DFT results

Task: estimate the N12-SX result for Pb2Sb2S3Po2 [P-3m1].
Answer: computed smallest direct gap 0.495 eV

Task: estimate the PBEsol result for BaRhCoSn2 [P4/nmm] (with the lattice vectors of BaRhIrSn2) (remark: doubtful).
Answer: density of states within about 0.2 eV of the Fermi level 0.886 states/eV per atom

Task: estimate the r2SCAN result for Pt2BiN3 [P21].
Answer: mean distance from the Bi site to its first shell of neighbours 2.339 Å

Task: estimate the r2SCAN result for B2Al2NP3 [P3m1] (+1% axial strain in the [11-20] direction).
Answer: density of states within about 0.2 eV of the Fermi level 0.034 states/eV per atom, energy relative to the unstrained cell 0.970 meV/atom and uniaxial stress, positive in tension 2.434 GPa

Task: estimate the DD-RSH-CAM+SOC result for Sr3Bi2S4Te2 [R-3m].
Answer: computed band gap 0.8 eV

Task: estimate the PET-OMat-S (machine-learned potential) result for Na2Cu2CrTe4 [C2/m] (remark: without LO-TO splitting).
Answer: highest zone-center phonon frequency 210 cm-1

Q: What does SevenNet-l3i5 (machine-learned potential) give for Mg2VSb3 [Cmcm]?
A: The volume is 28 Å³/atom.

Task: estimate the LDA result for NbGe7C8 [P3m1] (remark: doubtful: the average over energy may be far from the value at the Fermi level itself, and can even change the other way).
Answer: density of states within about 0.4 eV of the Fermi level 0.126 states/eV per atom

Task: estimate the PBEsol result for Ni8AgSn3 [P-6m2].
Answer: density of states within about 0.4 eV of the Fermi level 0.755 states/eV per atom

Q: What does DD-RSH-CAM give for C18H15ClF3NO [P1]?
A: The computed smallest direct gap is 6.412 eV.

Task: estimate the TASK result for Si2C3 [C2/m] (-1% axial strain in the [100] direction).
Answer: hole mass (harmonic mean over directions) 0.368 m_e

Task: estimate the r2SCAN result for ordered Sn2Ge0.5Si0.5C [Pm] (at 8 GPa).
Answer: longest distance from Sn to its first shell of neighbours 2.762 Å and change in volume -10.41 %